SiMe4 adsorbed on bare GaAs(110), 0.74 intact molecules per nm²; r2SCAN+rVV10; minimum nonbonded H(ads)···Ga(surf) distance: 2.73 angstrom; largest change in d(Si–C) from the free to the adsorbed molecule: 0.010 angstrom